First-principles data

Ru(0001) slab carrying a complete H adlayer in the fcc hollows, reaction Ru(EtCp)2 → Ru(EtCp)* + EtCp* (Ru(EtCp)2 = bis(ethylcyclopentadienyl)ruthenium), A = 1.01 nm² per cell by RPBE//r2SCAN+rVV10 (remark: not checked against measurements) → reaction energy from the separated reactants to the adsorbed products 2.29 eV
cyclo[C(CHCH2)CHCH(O)CHCHCH]* + O* → cyclo[C(CCH2)CHCH(O)CHCHCH]* + OH* on Mo(111) by RPBE//rev-vdW-DF2 (remark: not checked against measurements) → ΔrE for separately adsorbed species 0.46 eV